With r2SCAN, we obtain for tetragonal Sr2Rh2GeSi (space group P4mm) (-1% (001) biaxial strain) a volume of 25.0 Å3/atom.

Calculations on monoclinic Cu4Zn2SiGeS8 (space group C2) (ε = +3% along [010], all other strain components zero) with BEEF-vdW yield an average electron effective mass of 0.21 m_0.

With r2SCAN, we obtain for monoclinic Ba2SrTi3O9 (space group Cm) a minimum first-shell coordination distance d_min of Ti of 1.884 angstrom and a maximum first-shell bond length around titanium of 2.126 angstrom.

With PET-OMat-S (machine-learned potential), we obtain for monoclinic BaSrCaLaTe4 (space group P2/m) a polycrystalline shear modulus in the Voigt-Reuss-Hill approximation of 20.49 GPa, a VRH-averaged elastic modulus E of 52.09 GPa, a polycrystalline Poisson's ratio ν (Hill average) of 0.272, a longitudinal wave speed cL in a polycrystal of 3.555 km/s, a polycrystalline transverse sound velocity of 1.991 km/s and a Debye temperature from elastic wave velocities of 198.5 K.

With HSE06, we obtain for monoclinic TaCu (space group P2_1/m) (lattice fixed to that of TaRh) an electronic density of states near the Fermi level (within about 0.2 eV) of 0.632 states/eV per atom and a mean carrier speed at the Fermi energy of 4.402 10⁵ m/s.

Calculations on tetragonal ordered Mg0.5Cd0.5S (space group P4/mmm) (under 12 GPa pressure) with PET-OMat-S (machine-learned potential) yield a volume of 17.2 Å3/atom.

With HSE12, we obtain for rhombohedral Al6Ge5 (space group R-3c) a calculated energy gap of 1.01 eV.

With r2SCAN, we obtain for orthorhombic Cr2Pd3Pt3 (space group Fmmm) (non-spin-polarized) (remark: doubtful: it includes the strain energy of another functional's geometry) an energy relative to the FM-initialized state of 1476 meV per Cr atom.